Simulation summary

r2SCAN+rVV10 run on CsTlF2(20-1) (space group P21/m) finished: surface energy = 0.24 J/m²